[r²SCAN] Ti segregated to the Σ7 (21-30)[0001] symmetric tilt GB in hexagonal close-packed Ru, occupying Ru lattice sites, 1.64 solutes per nm²: shortest Ti–Ru interatomic distance = 2.66 Å, q_Bader(Ti solute) = 1.49 e, extra boundary-normal displacement of the grains compared with the clean boundary (positive = expansion) = 0.03 Å